Computed values

When Cd4SeS3 (R3m) is calculated with r²SCAN+rVV10 and r²SCAN (remark: signs depend on the cell's orientation), the piezoelectric matrix element d15 (strain-charge form) is -7.5 pC/N, the piezoelectric matrix element d22 (strain-charge form) is 5.2 pC/N, the piezoelectric matrix element d31 (strain-charge form) is -3.7 pC/N and the piezoelectric matrix element d33 (strain-charge form) is 7.5 pC/N.
We ran r²SCAN+rVV10 and r²SCAN on tetragonal Ag₆TaVSe₈ (No. 115) (remark: signs depend on the cell's orientation) and found that its piezoelectric matrix element d15 (strain-charge form) is -16.6 pC/N and its piezoelectric matrix element d31 (strain-charge form) is -8.4 pC/N.
When AgCuZnSiTe4 (I-4) is calculated with r²SCAN+rVV10 and r²SCAN (remark: signs depend on the cell's orientation), the piezoelectric matrix element d14 (strain-charge form) is -0.8 pC/N, the piezoelectric matrix element d15 (strain-charge form) is -0.6 pC/N, the piezoelectric matrix element d31 (strain-charge form) is -0.7 pC/N and the piezoelectric matrix element d36 (strain-charge form) is -2.0 pC/N.
We ran r2SCAN meta-GGA on monoclinic KH₄C₂PO₆ (No. 4) (remark: signs depend on the cell's orientation) and found that its piezoelectric matrix element d14 (strain-charge form) is 2.4 pC/N, its piezoelectric matrix element d16 (strain-charge form) is -0.3 pC/N, its piezoelectric matrix element d21 (strain-charge form) is -5.3 pC/N, its piezoelectric matrix element d22 (strain-charge form) is 13.8 pC/N, its piezoelectric matrix element d23 (strain-charge form) is -0.4 pC/N and its piezoelectric matrix element d25 (strain-charge form) is 5.2 pC/N.
When rhombohedral Ni₂FeSbO₆ (No. 146) is calculated with r²SCAN+U and HSE06 (remark: signs depend on the cell's orientation), the piezoelectric matrix element d11 (strain-charge form) is -0.2 pC/N, the piezoelectric matrix element d14 (strain-charge form) is 0.4 pC/N, the piezoelectric matrix element d15 (strain-charge form) is 5.5 pC/N, the piezoelectric matrix element d22 (strain-charge form) is 1.4 pC/N, the piezoelectric matrix element d31 (strain-charge form) is 0.2 pC/N and the piezoelectric matrix element d33 (strain-charge form) is 0.4 pC/N.
We ran r²SCAN+rVV10 and r²SCAN on monoclinic SeS (selenium monosulfide) (No. 5) (remark: signs depend on the cell's orientation) and found that its piezoelectric matrix element d34 (strain-charge form) is -9.2 pC/N and its piezoelectric matrix element d36 (strain-charge form) is -29.0 pC/N.
When trigonal LaGeBO₅ (lanthanum borogermanate) (No. 144) is calculated with r2SCAN meta-GGA (remark: signs depend on the cell's orientation), the piezoelectric matrix element d11 (strain-charge form) is 2.1 pC/N, the piezoelectric matrix element d14 (strain-charge form) is 2.4 pC/N, the piezoelectric matrix element d15 (strain-charge form) is 0.3 pC/N, the piezoelectric matrix element d22 (strain-charge form) is 0.1 pC/N, the piezoelectric matrix element d31 (strain-charge form) is 1.0 pC/N and the piezoelectric matrix element d33 (strain-charge form) is -1.2 pC/N.
We ran r²SCAN+rVV10 and r²SCAN on tetragonal In₂AlAs₃ (No. 119) (remark: signs depend on the cell's orientation) and found that its piezoelectric matrix element d15 (strain-charge form) is -1.2 pC/N and its piezoelectric matrix element d31 (strain-charge form) is -0.4 pC/N.